Calculated properties

TaWGaB2 (tantalum tungsten gallium boride) [Pmmn]
functional: r²SCAN
mass density: 13.23 g/cm^3
formation energy with respect to competing phases: 72 meV/atom
cohesive energy (E_coh): 6.68 eV per atom
density of states at the Fermi level: 0.20 per eV per atom

RbCs6SiAs7S15 [P1]
functional: r²SCAN+rVV10
computed band-gap energy: 1.89 eV

Re2VCa2TlO12 [C2/c]
functional: r²SCAN
mass density: 5.91 g/cm^3
cohesive energy (E_coh): 5.65 eV per atom

Ag2MgSnO4 (silver magnesium tin oxide) [C2/c], (001)-oriented surface
functional: r²SCAN+rVV10
surface energy σ: 1.06 J/m²

Ta6Hf2KC4Se8 [P-3m1]
functional: r²SCAN
cell volume per atom: 21.4 Å3/atom

ThNF [R-3m]
functional: r²SCAN+rVV10
magnetic moment per atom: 0.00 μB/atom

TlGa12As13 (thallium gallium arsenide) [R3]
functional: r²SCAN, of the electrons alone, at long wavelengths
refr. index: 3.528
double refraction: 0.004

Na3Sr2TaO6 (sodium strontium tantalum oxide) [Fddd], (103)-oriented surface
functional: RPBE
remark: on (103), nearest to O and Sr
RPBE dissociative adsorption energy of H2 (adjacent fragments): -0.36 eV